Calculated properties

1. 3R-GaSe, -2% uniaxial strain along [1-100]: r²SCAN+D3(BJ) strain energy per atom 2.978 meV atom⁻¹, uniaxial tensile stress (negative in compression) -1.948 GPa
2. trigonal Se, +3.38% shear strain between [0001] and [1-100]: PET-MAD-S 1.6+D3(BJ) (machine-learned potential) strain energy per atom 1.576 meV atom⁻¹, shear stress τ 0.540 GPa
3. Hg4CdSe2Te3 (No. 44), +1% biaxial strain in the (010) plane: Stillinger-Weber (force field) strain energy per atom 1.390 meV atom⁻¹, average in-plane normal stress (+ tensile, − compressive) 0.708 GPa
4. LaSc2Ga3 (No. 123), +1.6% biaxial strain in the (001) plane, other dimensions held: PET-OMAD-S (machine-learned potential) strain energy per atom 4.464 meV atom⁻¹, average in-plane normal stress (+ tensile, − compressive) 2.135 GPa